Calculated properties

HfInZr (space group P4/nmm, #129), biaxial ε∥ = -2.4%, (110) plane by DFT-r2SCAN -> perpendicular strain ε⊥ along the (110) normal 1.536 %
CoGe2Hf (space group P4/nmm, #129), biaxial ε∥ = +1.5%, (110) plane by DFT-r2SCAN -> perpendicular strain ε⊥ along the (110) normal -0.743 %
MgS (space group P42/mnm, #136), biaxial ε∥ = +2%, (110) plane by DFT-r2SCAN -> perpendicular strain ε⊥ along the (110) normal -1.964 %
tetragonal AgGaS2, biaxial ε∥ = +1.5%, (110) plane by DFT-HSE06 -> perpendicular strain ε⊥ along the (110) normal -1.268 %
Fe2MnNZn (space group P4/mmm, #123), biaxial ε∥ = -1%, (110) plane by DFT-r2SCAN -> perpendicular strain ε⊥ along the (110) normal 0.794 %
ZrNi6Al (space group P4/mmm), -3% biaxial strain in the (110) plane by DFT-r2SCAN -> perpendicular strain ε⊥ along the (110) normal 2.969 %
Al2PSb (space group P-4m2), +1% biaxial strain in the (110) plane by DFT-r2SCAN -> perpendicular strain ε⊥ along the (110) normal -0.958 %
β-cristobalite O2Si (space group I-42d, #122), biaxial ε∥ = +4.5%, (110) plane by DFT-HSE06 -> perpendicular strain ε⊥ along the (110) normal -0.783 %
Al2Se4Zn (space group I-42m, #121), biaxial ε∥ = -1%, (110) plane by DFT-HSE06 -> perpendicular strain ε⊥ along the (110) normal 0.374 %
In3Ru (space group P42/mnm, #136), biaxial ε∥ = -2.4%, (110) plane by DFT-r2SCAN -> perpendicular strain ε⊥ along the (110) normal 1.762 %
AgInTe2 (space group I-42m), -0.5% biaxial strain in the (110) plane by DFT-r2SCAN -> perpendicular strain ε⊥ along the (110) normal 0.076 %
Ti4PtLi (space group P4/mmm), -2.4% biaxial strain in the (110) plane by DFT-r2SCAN -> perpendicular strain ε⊥ along the (110) normal 1.687 %
AuInO4Ra2 (space group P4/mmm, #123), biaxial ε∥ = +0.75%, (110) plane by DFT-HSE06 -> perpendicular strain ε⊥ along the (110) normal -0.496 %
InRu2Y3 (space group P4/mmm, #123), biaxial ε∥ = +1%, (110) plane by DFT-r2SCAN -> perpendicular strain ε⊥ along the (110) normal -0.913 %
RuSn2 (space group I4/mcm, #140), biaxial ε∥ = -2%, (110) plane by DFT-r2SCAN -> perpendicular strain ε⊥ along the (110) normal 1.502 %
ordered Ba0.8Ca0.2Te (space group I4/mmm, #139), biaxial ε∥ = +2.4%, (110) plane by DFT-HSE06 -> perpendicular strain ε⊥ along the (110) normal -0.670 %
Sb2V (space group I4/mcm, #140), biaxial ε∥ = -2%, (110) plane by DFT-r2SCAN -> perpendicular strain ε⊥ along the (110) normal 1.099 %
chalcopyrite-type CuN2P, biaxial ε∥ = -1.6%, (110) plane by DFT-r2SCAN -> perpendicular strain ε⊥ along the (110) normal 1.343 %
Y2O2Te (space group I4/mmm), +1.6% biaxial strain in the (110) plane by DFT-PBEsol -> perpendicular strain ε⊥ along the (110) normal -0.812 %
tetragonal BaO2 (space group I4/mmm, #139), biaxial ε∥ = -4.5%, (110) plane by DFT-HSE06 -> perpendicular strain ε⊥ along the (110) normal 3.208 %
CoIn2Sc3 (space group P4/mmm, #123), biaxial ε∥ = +1.2%, (110) plane by DFT-PBEsol -> perpendicular strain ε⊥ along the (110) normal -0.889 %